{"formula": "Fe", "sg": "Im-3m, no. 229", "case": "non-spin-polarized", "xc": "r²SCAN", "ΔEf [eV/atom]": 1.06}
{"formula": "Aurivillius-phase SrBi2Ta2O9", "sg": "Cmc21", "case": "(100) surface", "xc": "r²SCAN", "ionization energy [eV]": 7.67}
{"formula": "Mo3Zn3N", "sg": "Fd-3m, no. 227", "xc": "r²SCAN", "phonon MFP at 50% of cumulative κL at room temperature from the Boltzmann transport equation with r2SCAN [nm]": 46.6, "four-phonon contribution to the total scattering rate of heat-carrying phonons at room temperature (BTE, r2SCAN) [%]": 5.0}
{"formula": "Y6UO12", "sg": "R-3", "xc": "HSE06", "theoretical bandgap [eV]": 3.96}
{"formula": "YPdGa2", "sg": "Cmcm, no. 63", "xc": "anisotropic Eliashberg theory in r2SCAN", "r2SCAN superconducting critical temperature from the anisotropic Eliashberg equations [K]": 0.1}
{"formula": "Ga2V4O9", "sg": "P-3c1, no. 165", "case": "double counting: following, kelvin: 600", "xc": "r2SCAN+DMFT at 600 K, paramagnetic", "maximum persistent local magnetic moment along one axis in the paramagnetic state (DMFT) [Bohr magnetons]": 1.92, "maximum root-mean-square z component of the instantaneous local moment in DMFT [Bohr magnetons]": 2.13}
{"formula": "ZnBe3O4", "sg": "I-42m, no. 121", "xc": "DD-r2SCANH with spin-orbit coupling", "Eg^dir − Eg (DD-r2SCANH) [eV]": 0.00}
{"formula": "Ca3Al2O6", "sg": "I4/mmm", "xc": "a fit to the RPA's screening (on r2SCAN's bands)", "screening wavenumber [Å⁻¹]": 1.46}
{"formula": "YSc(BO3)2", "sg": "R-3, no. 148", "case": "temperature: 300", "xc": "Boltzmann equation in the hybrid HSE06", "orientationally averaged κph at room temperature from the BTE with HSE06 force constants [W/mK]": 9.56, "lowest directional lattice thermal conductivity at room temperature from the Boltzmann transport equation with HSE06 [W/mK]": 8.45, "ratio of maximum to minimum directional lattice thermal conductivity at room temperature from the Boltzmann transport equation with HSE06": 1.20, "mean ratio of phonon linewidth to phonon frequency at room temperature from the Boltzmann equation with HSE06 force constants [%]": 1.57, "relative coherence contribution to the lattice thermal conductivity at room temperature (BTE, HSE06) [%]": 3.34}
{"formula": "olivine-type Mn2SiS4", "sg": "Pnma", "xc": "Boltzmann equation in r2SCAN", "relative coherence contribution to the lattice thermal conductivity at room temperature (BTE, r2SCAN) [%]": 12.00, "mean phonon Γ/ω (r2SCAN, 300 K) [%]": 2.8}
{"formula": "pilsenite (Bi4Te3)", "xc": "vdW-DF3-opt2", "net spin moment [μ_B/atom]": 0.00}
{"formula": "SrAl2H2", "sg": "P-3m1", "xc": "r²SCAN", "charge-current spin polarization Pj (majority spin positive) [%]": 0.00, "minimum plasma energy ħω_p over all directions [eV]": 1.17, "maximum plasma frequency over all directions [eV]": 1.47, "resistivity–mean free path product [10⁻¹⁶ Ω m²]": 135.5, "resistivity–mean free path product along the most favorable axis [10⁻¹⁶ Ω m²]": 124.6, "ρλ along the worst axis [10⁻¹⁶ Ω m²]": 164.5}
{"formula": "Na2ZnSiO4", "sg": "Pc, no. 7", "xc": "r²SCAN", "ΔEf [eV/atom]": -2.35}
{"formula": "La3AsO", "sg": "Pm-3m, no. 221", "xc": "r2SCAN+rVV10", "average volume per atom [Å³/atom]": 23.7}
{"formula": "HfZr3N4", "sg": "R-3m, no. 166", "case": "spin-orbit: if heavy", "xc": "the Boltzmann equation for a metal (on r2SCAN's electron-phonon coupling, with PBEsol's spin-orbit correction)", "resistivity due to phonon scattering at room temperature, calculated with the r2SCAN functional and any correction for spin-orbit interaction [μΩ cm]": 17.46, "electron-phonon resistivity at room temperature along the direction of highest conductivity [μΩ cm]": 16.77, "ratio of the resistivity along the least conductive direction to that along the most conductive": 1.14, "conduction-electron mean free path at room temperature calculated with r2SCAN plus any correction for spin-orbit interaction [nm]": 4.6, "Drude relaxation time at room temperature (r2SCAN, with any spin-orbit correction) [fs]": 4.4, "ρ(300 K) for 8 nm × 8 nm wire (r2SCAN, SOC-corrected where applicable) [μΩ cm]": 25.6}
{"formula": "MgGeAs2", "sg": "I-42d", "case": "bands: hse06, direction: fastest, kelvin: 300, field: 100, length: 50, height: 0.5", "xc": "ensemble Monte Carlo (on r2SCAN's valleys corrected by HSE06, with an input set by hand)", "remark": "with an input chosen by hand", "maximum electron drift velocity [10⁷ cm/s]": 1.73, "applied field needed to bring electrons to 90% of their highest drift velocity [kV/cm]": 7.1, "threshold field Eth for peak electron velocity [kV/cm]": 9.8, "electron drift velocity reduction from E_peak to 2E_peak [%]": 41, "electron drift velocity under an applied field of 100 kV/cm [10⁷ cm/s]": 0.42, "average electron energy at 100 kV/cm [eV]": 0.554}
{"formula": "V2WCr3", "sg": "Cmmm, no. 65", "xc": "r²SCAN", "net spin moment [μ_B/atom]": 0.00}
{"formula": "Tl2Hg3Te4", "sg": "C2/c, no. 15", "xc": "r2SCAN+rVV10", "net spin moment [μ_B/atom]": 0.00}
{"formula": "Ag2HgGeSe3S(010)", "sg": "Cm, no. 8", "xc": "r²SCAN", "surface energy [J/m²]": 0.32}
{"formula": "CdGa4Sb4Se", "sg": "R3m", "case": "wavelength: 940, thickness: 600, diameter: 5, bias: 1.2, gap: HSE06, bands: hse06, hole mobility: 45", "xc": "a photodiode's simulation (drift-diffusion from r2SCAN+rVV10 and HSE06, with an input set by hand)", "remark": "with an input set by hand", "bandwidth (BW) as a photodiode [GHz]": 27.26, "QE (λ = 940 nm) [%]": 86, "bandwidth-efficiency product [GHz]": 23.47, "J_sat [A/cm²]": 7483.0}
{"formula": "In4Te(231)", "sg": "I4/m, no. 87", "xc": "r2SCAN+rVV10", "remark": "perhaps lowered by a distortion", "surface energy [J/m²]": 0.36}
{"formula": "Ti5Ga2C3", "sg": "R-3m", "xc": "r²SCAN", "ρ [g cm⁻³]": 5.32, "energy relative to competing phases [meV per atom]": 0, "cohesive energy [eV/atom]": 6.09, "electronic density of states at the Fermi level N(EF) [per eV per atom]": 0.29}
{"formula": "BeCdSi2P4", "sg": "I-4, no. 82", "xc": "r²SCAN", "lattice thermal conductivity along the most conductive direction at room temperature (BTE, r2SCAN) [W/mK]": 20.56}
{"formula": "RbAgZrS3", "sg": "P2_1/m, no. 11", "xc": "HSE06, with r2SCAN's spin-orbit correction", "theoretical bandgap of the photodiode absorber [eV]": 1.62}
{"formula": "Cu2HgSiS4", "sg": "Pmn2_1, no. 31", "xc": "r2SCANh", "high-frequency dielectric constant": 7.08, "wavenumber of the lowest optical phonon at the Γ point [cm^-1]": 35, "wavenumber of the highest vibrational mode at the Brillouin zone center with TO–LO splitting [cm^-1]": 545}
{"formula": "Nb5Ge4(121)", "sg": "Pnma, no. 62", "xc": "PBEsol", "surface energy [J/m²]": 1.79}
{"formula": "TaSbO5(010)", "sg": "C2/c, no. 15", "xc": "r2SCAN+rVV10", "surface energy [J/m²]": 1.20}
{"formula": "BaCaTi2O6", "sg": "Amm2, no. 38", "xc": "Meep, on r2SCAN with the gap of HSE06", "metalens zone efficiency at 633 nm [%]": 40.7}
{"formula": "Zr8O3N4", "sg": "R-3m", "xc": "r²SCAN", "incompressibility [GPa]": 216}
{"formula": "Lu3AlO6", "sg": "R-3, no. 148", "xc": "r²SCAN", "net spin moment [μ_B/atom]": 0.00}
{"formula": "Cu2CdGeTeS3", "sg": "Cm", "case": "temperature: 600, bands: hse06, doping: 19", "xc": "Boltzmann transport with scattering in proportion to the density of states (r2SCAN's bands fitted to HSE06's, with spin-orbit coupling)", "thermoelectric power for 10¹⁹ electrons/cm³ at 600 K in the DOS scattering model [μV K⁻¹]": -113, "thermopower at 600 K for 10¹⁹ cm⁻³ hole doping with a scattering rate proportional to the density of states [μV K⁻¹]": 323}
{"formula": "Fe3Co4Ga", "sg": "P-4m2", "xc": "r²SCAN", "maximum local moment m_max [Bohr magnetons]": 2.86, "saturation magnetic polarisation Js [T]": 1.92, "absolute value of the spin polarization at EF [%]": 49, "ferromagnetic stabilization energy relative to the lowest competing magnetic order [meV per magnetic atom]": 93}